| crystal | symmetry | method | energy offset ΔE to the next same-spin valence band [eV] | energy separation between the spin-up and spin-down valence-band maxima [eV] |
|---|---|---|---|---|
| PuURa₂O₆ | Fm3̄m | r²SCAN+U | 0.04 | 2.90 |